According to vdW-DF-cx, TlZnN3O6 (R3) (with the lattice vectors of CdTlN3O6) (remark: doubtful) has an effective mass of electrons of 4.31 mₑ.
At the PBEsol level, Na2CaSe2 (P-3m1) (with the lattice vectors of CaAg2Se2) shows an effective mass of electrons of 0.22 mₑ.
According to PBEsol, Bi2Ba2O5 (P21/c) (+1.5% axial strain in the [010] direction) has an effective mass of electrons of 0.57 mₑ.
According to mBJ, CSe2 (Pa-3) (under an applied pressure of 3 GPa) (remark: doubtful) has an effective mass of electrons of 1.83 mₑ.
At the HSE06+D3 level, ScBr2I (C2/m) shows an effective mass of electrons of 1.24 mₑ.
According to rVV10, C2H6Zn (P21/c) (with the lattice vectors of C2H6Cd) has an effective mass of electrons of 0.62 mₑ.
According to PBEsol, Be2CdS3 (Cc) has an effective mass of electrons of 0.43 mₑ.
At the AK13 level, InPt2Ti2Sb (I-42d) (remark: doubtful) shows an effective mass of electrons of 0.73 mₑ.
According to SCAN+rVV10, As2O3 (R3m) (-2% axial strain in the [1-100] direction) (remark: doubtful) has an effective mass of electrons of 1.19 mₑ.
At the r2SCAN level, NiZnO2 (Pmmm) shows an effective mass of electrons of 0.26 mₑ.
According to TASK, Hf3Sr4O10 (I4/mmm) (under an applied pressure of 10 GPa) has an effective mass of electrons of 0.50 mₑ.
According to r2SCAN, SiO2 (P21/c) has an effective mass of electrons of 0.57 mₑ. Experimentally, SiO2 (amorphous) has an electron mass of 0.5 m_e (film, tunnelling effective mass, thermally grown thin oxide, Fowler-Nordheim tunnelling).